Mo2S3Se (space group P3m1), uniaxial [0001] strain of -3% / GFN1-xTB (tight binding) (remark: doubtful: it relaxed to a cell whose proportions differ from the given one's by over 8%) / conduction-band effective mass 0.80 m_0
RbCuTiN2 (space group P-4m2), under uniaxial strain of +3% in the [100] direction, other dimensions fixed / PBEsol / conduction-band effective mass 0.42 m_0